Simulation summary

Compound; Symmetry; System; Theory; Remark; Result
In-Zn-O in the amorphous phase (In:Zn at. ratio 1:1); -; "O atom (neighbours Zn at 1.94 Å (which has 4 O), Zn at 1.96 Å (4 O), Zn at 2.04 Å (4 O), Zn at 2.05 Å (4 O); H at 2.23 Å; 2.23 Å from the defect) at interstitial H (charge 0; as H on metal; nearest metals Zn at 1.7 Å, In at 2.1 Å, Zn at 2.4 Å, Zn at 2.9 Å and In at 3.0 Å)"; HSE06 on r2SCAN geometries; "a learned potential made the glass; the structure isn't a minimum in HSE06; this form is never the stable one in HSE06"; "s-projected atomic spin population (PAW sphere) 0.007 electrons; spin-up minus spin-down p occupancy of the atom's PAW sphere 0.124 electrons"
gaseous GeF4(NH3); -; name: amminetetrafluorogermanium; ωB97M-V without VV10//ωB97X-D3(BJ); not checked against measurements; mean static electronic polarizability ⟨α⟩ 5.96 Å³
NbRhSi; Pnma; after r2SCAN structural relaxation, unit cell with b < a < c; r2SCAN+SOC + Boltzmann transport with a constant mean free path; not checked against measurements; "relative resistivity change in a transverse magnetic field (orbital effect, averaged over three axes, B times mean free path of 100 T nm) 2.7 %; relative resistivity change in a transverse magnetic field (orbital effect, averaged over three axes, B times mean free path of 1000 T nm) 99 %; longitudinal Lorentz-force magnetoresistance Δρ/ρ0 (three-axis mean, B × mean free path = 100 T nm) 1.1 %; longitudinal Lorentz-force magnetoresistance Δρ/ρ0 (three-axis mean, B × mean free path = 1000 T nm) 24 %"
gas-phase proton-transfer reaction MoOF4 + CH3OH → MoO(CH3O)F3 + HF; -; -; transition-state theory with Eckart tunneling on CCSD(T)//ωB97X-D3(BJ); "the same calculation in ωB97M-V missed its lab check on rates; its basis overbinds saddles with such heavy atoms, so the barrier is probably too low"; "log₁₀ of the second-order rate constant (cm³ molecule⁻¹ s⁻¹) in the infinite-pressure limit at 100 °C -14.3; log₁₀ of the second-order rate constant (cm³ molecule⁻¹ s⁻¹) in the infinite-pressure limit at 200 °C -14.2; log₁₀ of the second-order rate constant (cm³ molecule⁻¹ s⁻¹) in the infinite-pressure limit at 300 °C -14.1; log₁₀ of the second-order rate constant (cm³ molecule⁻¹ s⁻¹) in the infinite-pressure limit at 400 °C -14.0"
polar orthorhombic (Pca21) ZrO2 with In on 12.5% of the cation sites and compensating vacancies on 3.12% of the O sites; -; stress-free, one quasi-random Zr28In4O62 cell; r2SCAN+rVV10; -; "mean Born effective charge on In atoms 3.59 e; mean Born effective charge on Zr atoms 5.30 e; mean Born effective charge on O atoms -2.63 e"
an isolated pair of neutral Sr and Rh atoms; -; lowest electronic state found, spin-unrestricted; scalar-relativistic r2SCAN; -; "⟨S^2⟩ at 0.3 Å separation 0.75; ⟨S^2⟩ at 0.35 Å separation 0.75; ⟨S^2⟩ at 0.4 Å separation 1.76; ⟨S^2⟩ at 0.45 Å separation 3.75; ⟨S^2⟩ at 0.5 Å separation 0.76; ⟨S^2⟩ at 0.6 Å separation 0.75"
CaF2 (calcium fluoride); Fm-3m; O_F-V_F pair, q = 0, C2v; RPBE at r2SCAN's lattice; -; average distance between the defect O atom and 4 neighboring Ca atoms 2.234 Å
amorphous Hf2Si2O5N2 network; -; reaction Si-N + NH3 → Si-NH2 + H-N of one molecule with one Si-N bond, one bond picked for low TS energy, r = 1.78 Å, attacked Si coordination: 2 O + 2 N, leaving N coordination: 1 Si + 3 Hf (98°, 112°, 136° to the bond); transition-state theory on r2SCAN+rVV10; "not checked against measurements; a learned potential made the glass; other bonds change too; the search is unsure in glasses with a metal; the highest of 2 saddles; includes the molecule's move from another atom, where it may react more easily; rough, as the saddle's unstable mode wasn't resolved; a higher saddle may lie on the way; no tunnelling or back reaction"; "log10 rate coefficient (s⁻¹, molecule already at the bond, 400 °C) 9.8; log10 rate coefficient (s⁻¹, molecule already at the bond, 900 °C) 11.1"
a stack of orthorhombic Hf0.5Zr0.5O2 between W(001) electrodes with 6.0 more O per nm²; -; interface 1; LAK; "one small model of the interface; the same calculation in HSE06 failed its lab check"; n-type Schottky barrier height (metal Fermi level to oxide CBM) 1.27 eV
Ru (ruthenium); P6_3/mmc; freestanding 0.23-nm-thick (10-10)-oriented thin film, 2 atomic layers, both surfaces Ru-terminated and cleaved 0.78 Å above the next layer, T = 300 K, transport along [0001]; PBEsol on rescaled r2SCAN geometries; "not checked against measurements; the relaxation wasn't fully converged"; "Sharvin conductance per unit width with EF shifted by -0.2 eV 5.47 G₀/nm; Sharvin conductance per unit width with EF shifted by -0.1 eV 6.04 G₀/nm; Sharvin conductance per unit width with EF shifted by +0.1 eV 6.04 G₀/nm; Sharvin conductance per unit width with EF shifted by +0.2 eV 6.09 G₀/nm"
pristine Mo(110); -; "C atom (bonded to H and 2 C, and to Mo of the surface; C-C 1.43 to 1.46 Å, C-surface Mo 2.21 Å; one of 3 alike) of intact adsorbed benzene, adsorbed at an areal density of 0.89/nm²"; r2SCAN ΔSCF on r2SCAN+rVV10 geometries; not checked against measurements; "core-level C 1s binding-energy shift (relative to C bonded to H and 2 C in gaseous C6H6, after adding the adsorbate-free surface's work function) -1.73 eV; initial-state part of the C 1s shift (relative to C bonded to H and 2 C in gaseous C6H6, after adding the adsorbate-free surface's work function) 1.21 eV; final-state (screening) part of the C 1s shift (relative to C bonded to H and 2 C in gaseous C6H6, after adding the adsorbate-free surface's work function) -2.94 eV"
SbBr2⁺ formation from gas-phase SbHBr2 (e⁻ + SbHBr2 → SbBr2⁺ + H + 2e⁻); -; -; B2GP-PLYP-D3(BJ)//ωB97X-D3(BJ); not checked against measurements; thermodynamic threshold energy at 0 K 10.52 eV